- RhAl5 (I4/mcm), neutral Al vacancy (2-fold site), 48-atom cell, Al-rich: DFT (LDA) (remark: doubtful: it includes the strain energy of another functional's geometry) formation energy 1.80 eV